Computed values

When YAlAs2 (P3m1) is calculated with r²SCAN, the density is 4.50 g/cm³, the energy above competing phases is 262 meV/atom and the cohesive energy is 4.32 eV/atom.

We ran r²SCAN on ZnGe2S3 (Amm2, no. 38) and found that its density is 3.80 g/cm³ and its cohesive energy is 3.45 eV/atom.

When Mn2AgSi2Te6 (P-31c, no. 163) is calculated with r²SCAN, the density is 5.70 g/cm³, the energy above competing phases is 59 meV/atom, the cohesive energy is 3.17 eV/atom and the states at Fermi level is 0.35 per eV per atom.

When B2 nickel monoaluminide (Pm-3m, no. 221) is calculated with r²SCAN, the density is 6.08 g/cm³, the energy above competing phases is -56 meV/atom, the cohesive energy is 4.79 eV/atom and the states at Fermi level is 0.40 per eV per atom. Experiment gives NiAl (Pm-3m) a density of 5.9 g/cm³ (B2).

When Ag15Cd4O20 (R3) is calculated with r²SCAN, the density is 7.58 g/cm³, the energy above competing phases is 22 meV/atom, the cohesive energy is 3.03 eV/atom and the states at Fermi level is 0.37 per eV per atom.

We ran r²SCAN on antifluorite beryllium carbide and found that its density is 2.47 g/cm³ and its cohesive energy is 5.36 eV/atom. Experimentally, it has a density of 2.44 g/cm³ (ceramic, true specific gravity) and a cohesive energy of 5.12 eV per atom (cubic, atomization energy from thermochemical data at 298 K).

We ran r²SCAN on AlGaFeSe4 (I-4, no. 82) and found that its density is 4.55 g/cm³, its energy above competing phases is 11 meV/atom and its cohesive energy is 3.75 eV/atom.

We ran r2SCAN+U on pyrochlore V2Tm2O7 and found that its density is 7.55 g/cm³ and its energy above competing phases is 33 meV/atom.